Calculated properties

1. Hg4CdTe5 (#82), neutral antisite Cd on the Te sublattice (next to 4 Hg), 30-atom supercell, elemental reference states: SevenNet-0 (machine-learned potential) formation energy 0.66 eV
2. AlAg5La6, (010)-oriented slab, film thickness ~8 Å, {110}-oriented with respect to the parent cubic axes, Zn in place of the outermost Ag: HLE17 work function Φ 3.13 eV
3. Si8C7Ge (#38), N substituting for C (site 1 of 4), 1 out of 14: SCAN (remark: doubtful: it includes the strain energy of another functional's geometry) substitutional energy -0.35 eV
4. MoWTaSe6 (#8), neutral Se monovacancy (site 1 of 6), 27-atom supercell, elemental reference states: r²SCAN (remark: doubtful: it includes the strain energy of another functional's geometry) formation energy 2.89 eV